According to DFT (PBEsol), rhombohedral Rb3K2CuAsP (R3m, no. 160) (remark: doubtful) has a direction-averaged hole mass mh (harmonic mean) of 1.386 m_0.

At the hybrid DFT (HSE06) level, orthorhombic Ca2Zn3Ge(010) (Pmc21, no. 26) (7.7 Å film) shows a calculated band gap of 0.00 eV.

According to PET-OMat-S (machine-learned potential), orthorhombic TiCoGe (Pnma, no. 62) has a formation energy from the elements of -0.62 eV/atom.

At the WC level, cubic PdHg(001) (P213, no. 198) (13.0 Å film) shows a near-Fermi-level density of states (DOS, window half-width ≈ 0.2 eV) of 0.301 states/eV per atom.